{"formula": "Si", "sg": "Fd-3m", "case": "Zr substituting for Si at the (111) coherent twin boundary, charge 0, relative to its site in the bulk", "xc": "r²SCAN (VASP)", "remark": "not checked against measurements; a lower structure may be missing", "site energy at 1.2 Å from the fault center (hexagonal stacking) [eV]": 0.049, "segregation energy in a cubic-stacked layer 2.0 Å from the fault centre [eV]": -0.528, "segregation energy in a cubic-stacked layer 4.3 Å from the fault centre [eV]": 0.012, "segregation energy in a cubic-stacked layer 5.1 Å from the fault centre [eV]": 0.018, "segregation energy in a cubic-stacked layer 7.5 Å from the fault centre [eV]": 0.001}
{"formula": "amorphous InGaZnO4 generated with a cooling rate of 3 K/ps", "case": "Ga atom (bonded to 4 O; 3.10 Å from the defect) at an O vacancy holding one H (charge +1; as H on metal; the missing O was bonded to 1 In, 1 Ga and 2 Zn; nearest metals Zn at 1.8 Å, In at 2.2 Å, Zn at 2.3 Å, Zn at 3.0 Å and Ga at 3.1 Å)", "xc": "LAK on r²SCAN geometries", "remark": "such values missed their lab check; a learned potential made the glass", "C_Q (e²qQ/h) of ⁷¹Ga [MHz]": -21.2}
{"formula": "bare α-Al2O3(0001)", "case": "ordered monolayer of the thiol C12H26S (R-SH → RS* + H*, R = dodecyl, H* on a surface anion), 5.11 molecules per nm², 1 per cell", "xc": "rev-vdW-DF2", "remark": "this kind of calculation missed its lab check", "SAM thickness (uncoated surface's top atom to molecules' top atom, H atoms excluded) [Å]": 15.7}
{"formula": "a shorted capacitor of wurtzite GaN (0001) between W(110) electrodes", "case": "8 cation planes thick, bcc W strained to fit the film, single domain", "xc": "r²SCAN+rVV10", "remark": "not checked against measurements; an interface reacted", "out-of-plane strain at the film center relative to bulk with the same in-plane lattice parameters [%]": 0.0}
{"formula": "zinc-blende GaP", "sg": "F-43m", "case": "Cd on Ga's site next to interstitial H, charge 0, C3v symmetry, atom: the defect's H, with 1 P and 1 Cd as neighbours", "xc": "r2SCAN", "largest eigenvalue of the on-site force-constant matrix (all other atoms held fixed) [eV/Å²]": 23.3, "on-site IFC (intermediate axis, other atoms fixed) [eV/Å²]": 0.51, "smallest eigenvalue of the on-site force-constant matrix with all other atoms held fixed [eV/Å²]": 0.50, "ΔZPE (H − D, harmonic approximation) [meV]": 58}
{"formula": "a-InGaZnO (In:Ga:Zn = 2:1:3)", "case": "Zn atom (bonded to 4 O; 3.41 Å from the defect) at an O vacancy holding one H (charge -1; as H on metal; the missing O was bonded to 2 In and 1 Zn; nearest metals Zn at 1.8 Å, In at 2.1 Å, In at 2.3 Å, In at 3.3 Å and In at 3.4 Å)", "xc": "r2SCAN", "remark": "not checked against measurements; a learned potential made the glass; metals trap two of the electrons, and in HSE06 such forms are almost never as stable as charge +1; includes a lasting rearrangement of the glass; without the cell's charged background, about 0.2 eV higher per unit of positive charge; with the core hole its sign may differ", "initial-state Zn 1s core-level shift (CLS) from the mean Zn binding energy in the defect-free film [eV]": 0.36, "Zn 1s binding energy shift without final-state effects, relative to the same atom in the absence of the defect [eV]": 0.09}
{"formula": "parallel bilayer of PtS2 on H-MoTe2 sliding from AbA BcA to AbA CaB stacking", "case": "sites lettered from the bottom, anions in capitals, strained to a common lattice", "xc": "LDA", "remark": "not checked against measurements; the LDA lacks long-range dispersion", "interlayer binding energy (in AbA BcA stacking) [meV/Å²]": 16.58}
{"formula": "single gas-phase pair of neutral S and Zr atoms", "case": "lowest electronic state found, head-on collision, by centre-of-mass energy", "xc": "scalar-relativistic LDA", "remark": "not checked against measurements", "turning-point distance for a collision energy of 1 eV [Å]": 1.615, "turning-point distance for a collision energy of 3 eV [Å]": 1.572, "turning-point distance for a collision energy of 10 eV [Å]": 1.464, "turning-point distance for a collision energy of 30 eV [Å]": 1.284, "turning-point distance for a collision energy of 100 eV [Å]": 1.026, "turning-point distance for a collision energy of 300 eV [Å]": 0.778}
{"formula": "Ta(CH3)2(ads) → Ta(CH2)(CH3)(ads) + H(ads) on Al-terminated Al3Ta(110)", "xc": "rev-vdW-DF2", "remark": "this method puts whole depositions too far uphill", "surface reaction energy ΔE, each adsorbate in its own cell [eV]": 0.33}
{"formula": "a-InGaZnO (In:Ga:Zn = 3:1:2)", "case": "Zn atom (bonded to 4 O; 2.32 Å from the defect) at interstitial H (charge +1; as a hydroxyl; nearest metals Zn at 2.3 Å, Zn at 2.4 Å, In at 2.6 Å, In at 2.6 Å and In at 2.8 Å)", "xc": "HSE06 on r²SCAN geometries", "remark": "such values missed their lab check; a learned potential made the glass", "⁶⁷Zn quadrupole coupling constant (C_Q) [MHz]": -12.9}
{"formula": "Al adsorbed on free-standing single-layer GaS", "xc": "r²SCAN+rVV10 + spin-orbit coupling", "remark": "such values missed their lab check", "charge-state transition level (2+/+) referenced to the VBM [eV]": -0.61, "charge-state transition level (2+/+) under the CBM [eV]": 3.41, "(+2/+1) transition level referenced to vacuum [eV]": -7.10, "charge-state transition level (+/0) referenced to the VBM [eV]": 2.12, "charge-state transition level (+/0) under the CBM [eV]": 0.68, "(+1/0) transition level referenced to vacuum [eV]": -4.37}
{"formula": "V_O defect in amorphous In-Ga oxide, In/Ga = 1/2", "xc": "HSE06 (relaxed in HSE06)", "remark": "a learned potential made the glass; not checked against measurements", "standard deviation among sites of the lowest single-hop migration barrier of the vacancy, charge state +2 [eV]": 0.46}
{"formula": "Ta", "sg": "Im-3m", "case": "exchange of a solute W atom with a neighboring Ta vacancy, 2.86 Å jump with fractional vector 0.5, 0.5, 0.5", "xc": "PBEsol", "remark": "not checked against measurements", "energy barrier Eb [eV]": 1.07}
{"formula": "reaction Rh(hfac)(CO)2* → Rh(CF3C(O)CC(CF3)O)(CO)2* + H* on Rh(111)", "case": "hfac: hexafluoroacetylacetonate", "xc": "harmonic transition-state theory on RPBE//rev-vdW-DF2", "log10 k_fwd (s⁻¹) at 200 °C": 1.3, "log10 k_fwd (s⁻¹) at 300 °C": 3.4, "log10 k_fwd (s⁻¹) at 400 °C": 5.0, "log10 kb (s⁻¹ per site, unit coverages) at 300 °C": 4.1, "log10 of the reactive sticking probability at 300 °C": -12.5}
{"formula": "Pd2Si", "sg": "P-62m", "case": "N at a vacancy trap on the Pd sublattice, the lowest of the inequivalent Pd sites, N next to 2 Si, including the vacancy's formation, N taken from NH3 with release of H2, removed Pd referred to the pure element", "xc": "PBEsol on rescaled r²SCAN geometries", "remark": "not checked against measurements", "solution energy E_sol excluding zero-point energy [eV]": 4.43, "solution energy including r2SCAN zero-point energy [eV]": 4.01}
{"formula": "dissociative electron ionisation of an isolated SiHClBr2 molecule into SiHBr2⁺, atomic chlorine and 2 outgoing electrons", "xc": "r²SCAN-D4//ωB97X-D3(BJ)", "remark": "not checked against measurements", "reaction threshold energy from thermochemistry at 0 K [eV]": 12.24}
{"formula": "adsorbed MoCl5 on amorphous SiO2 at an OH coverage of 4.1 groups per nm²", "case": "coverage 0.69 per nm², intact", "xc": "rev-vdW-DF2//r²SCAN+rVV10", "remark": "the same calculation in r2SCAN+rVV10 missed its lab check; one small patch, and a learned potential made the glass; the surface is metastable, as it has a lower form", "adsorbate binding energy Eb (more negative = stronger binding) [eV]": -0.86}
{"formula": "restructured clean β-Si3N4(0001) after N-to-F exchange of 0.7 N nm⁻² at 3 F per N removed", "case": "1.50 nm² cell", "xc": "HSE06//r²SCAN+rVV10", "remark": "a rebuilt layer, which a real surface needn't reach", "vacuum level shift relative to the unmodified surface, referenced to the electrostatic potential deep in the slab [eV]": 0.30}
{"formula": "ScAl7N8", "sg": "Cm", "case": "interstitial B, an ordered alloy", "xc": "DD-RSH-CAM", "remark": "a lower state may be missing; this method missed its lab check", "charge-state transition level (3+/2+) referenced to the VBM [eV]": 3.06, "charge-state transition level (3+/2+) under the CBM [eV]": 2.96, "charge-state transition level (2+/+) referenced to the VBM [eV]": 3.56, "charge-state transition level (2+/+) under the CBM [eV]": 2.45, "charge-state transition level (2-/3-) referenced to the VBM [eV]": 5.54, "charge-state transition level (2-/3-) under the CBM [eV]": 0.47}
{"formula": "polar orthorhombic HfO2 doped with 25% Zr (cation-site basis), dopant-ordered by filling adjacent cation planes perpendicular to the Pca2_1 c axis in turn", "case": "stress-free, Hf24Zr8O64 cell, uniform polarization reversal with the polar and spacer layers swapping roles", "xc": "HSE06 on r²SCAN+rVV10 geometries", "remark": "another path to the same state is lower", "theoretical bandgap energy (at the transition state) [eV]": 6.41}
{"formula": "twofold-coordinated N with a dangling bond (bonded to two Si) near Si3N4/GaN interfaces on polar GaN faces", "case": "2.4 Å into the amorphous Si3N4 from interface 2, the N face, (000-1), of GaN against Si3N4, total charge +1, reaction: N-H + H on an anion → bare N + H2", "xc": "HSE06", "remark": "one path at one site in one model; the atom ends bonded to another, not bare; not checked against measurements", "FS energy vs. bare neutral DB, H2(g) and a hole at the GaN VB edge [eV]": -1.47}
{"formula": "fragmentation of gaseous NbF4(NCO)⁺ to NbF3(NCO)⁺ and a neutral F atom", "xc": "ωB97M-V//ωB97X-D3(BJ)", "remark": "not checked against measurements", "dissociation energy D_0 [eV]": 2.17}
{"formula": "monoclinic HfO2", "case": "Ta substitutional on Hf, in its lowest form at each charge", "xc": "r2SCAN", "remark": "not checked against measurements", "relaxation volume in charge state +1 with the Fermi level at the valence band maximum [Å³]": -4.1, "charge-state +1 relaxation volume, Fermi level pinned to the conduction band edge [Å³]": -3.2, "gradient of formation energy against tensile biaxial strain, (001) plane, charge +1, p-type limit (EF at VBM) [meV/%]": 90, "strain coefficient of the formation energy for uniaxial stress along [100], tension positive, charge state q = +1, EF = VBM [meV/%]": 59}
{"formula": "InN", "sg": "P63mc", "case": "P on N's site at the inversion domain boundary of the type IDB* on (10-10), charge 0", "xc": "r2SCAN", "remark": "not checked against measurements", "segregation energy at the site closest to the fault plane (negative = bound) [eV]": 0.112, "E_seg at the most stable site near the fault, negative for binding [eV]": -0.008}
{"formula": "Cu", "sg": "Fm-3m", "case": "(111) cleavage with Sb replacing Cu atoms at the fracture plane, 4.52 Sb per nm² or 1 per 4 primitive cells of the plane, neutral cell, cut between atomic planes 2.06 Å apart", "xc": "RPBE on rescaled r²SCAN geometries", "remark": "not checked against measurements", "change in unrelaxed cleavage energy per Sb atom with respect to the pristine crystal [eV]": -1.22, "maximum traction under rigid separation (estimated at the r2SCAN peak-traction opening) [GPa]": 12.0, "relative change in peak traction compared with the pure crystal, estimated at the r2SCAN peak opening [%]": -30.7}
{"formula": "gas-phase dissociative ionization e⁻ + NEtMe2 → CH2NMe2⁺ + CH3 + 2 e⁻", "case": "parent molecule: ethyldimethylamine", "xc": "r²SCAN-D4//ωB97X-D3(BJ)", "reaction threshold energy from thermochemistry at 0 K [eV]": 8.73}
{"formula": "non-crystalline In-Zn oxide of metal composition In:Zn = 1:5", "case": "O atom (bonded to 4 Zn at 1.94 to 2.14 Å), defect-free, quenched sample 1", "xc": "r2SCAN", "remark": "such values missed their lab check; a learned potential made the glass", "¹⁷O C_Q [MHz]": -2.06, "electric field gradient asymmetry parameter": 0.64}
{"formula": "gas-phase reaction Si(NH2)(OMe)3 → Si(OMe)3 + NH2", "xc": "PBE0-D3(BJ)", "length of the Si-N bond to the dissociating ligand before dissociation [Å]": 1.697, "sum of Wiberg-Mayer bond orders to the leaving ligand": 0.86, "compliance-based force constant of the bond that breaks [N/m]": 422, "sum of Bader atomic charges over the leaving ligand in the reactant [e]": -0.77, "De to unrelaxed fragments [kJ mol⁻¹]": 489}
{"formula": "(Gd, H) co-doped rutile TiO2 (1 Ti-site Gd and 1 interstitial H in 8 f.u.)", "case": "lowest arrangement found, stress-free, space group P1", "xc": "r²SCAN+rVV10", "remark": "not checked against measurements", "mean bond distance around Ti [Å]": 1.933, "shortest Ti bond length [Å]": 1.831, "CN_eff(Ti)": 5.3, "maximum Ti displacement from the ideal position [Å]": 0.31, "mean bond distance around Gd [Å]": 2.237, "shortest Gd bond length [Å]": 2.193}
{"formula": "gas-phase reaction Zn(NEtMe)2 + H2S → Zn(NEtMe)(SH) + HNEtMe", "xc": "transition-state theory on ωB97M-V//PBE0-D3(BJ)", "remark": "not checked against measurements; the reactants first form a complex; the barrier from the reactants' complex may be much higher", "decadic logarithm of the rate per molecule (s⁻¹) at T = 200 °C with 100 Pa of the co-reactant": 3.1, "decadic logarithm of the rate per molecule (s⁻¹) at T = 300 °C with 100 Pa of the co-reactant": 2.9, "decadic logarithm of the rate per molecule (s⁻¹) at T = 400 °C with 100 Pa of the co-reactant": 2.8}
{"formula": "amorphous-phase Ga2O3", "case": "O atom (neighbours Ga at 1.90 Å (which has 4 O), Ga at 1.91 Å (5 O), Ga at 1.95 Å (4 O); 2.4 Å from the defect) at interstitial H (charge 0; as H on metal; nearest metals Ga at 1.8 Å, Ga at 1.9 Å, Ga at 2.4 Å, Ga at 2.9 Å and Ga at 3.0 Å)", "xc": "r2SCAN", "remark": "a learned potential made the glass; the structure isn't a minimum in HSE06; this form is never the stable one in HSE06", "Fermi contact coupling A_iso of ¹⁷O [MHz]": -58.9, "principal ¹⁷O hyperfine coupling constant of smallest magnitude [MHz]": -46.1, "principal value of A(¹⁷O) with the second-largest magnitude [MHz]": -46.4, "principal value of A(¹⁷O) with the largest magnitude [MHz]": -84.1}
{"formula": "SiO2/Si0.75Ge0.25(001) strained to Si", "case": "Si atom (bonded to 3 O at 1.62 to 1.65 Å and 1 Si at 2.59 Å; 1.3 Å from the defect's centre; 1.2 Å into the amorphous SiO2 from the interface) at an O vacancy (charge 0; 0.7 Å into the amorphous SiO2 from the interface) in a stack", "xc": "HSE06 ΔSCF", "remark": "atoms' shifts narrowly missed their lab check; one small model of the interface; the alloy is an ordered stand-in; the frozen core made Si's shifts 12% too large in test molecules", "Si 2p BE shift vs. the same atom without the defect [eV]": -0.94}